| compound | space group | case | functional | near-Fermi-level density of states (DOS, window half-width ≈ 0.4 eV) [states/eV per atom] |
|---|---|---|---|---|
| MgY2S3 | P-3m1 | neutral S vacancy (VS) (next to 3 Mg and 3 Y), supercell size: 24 atoms | HSE12s | 0.242 |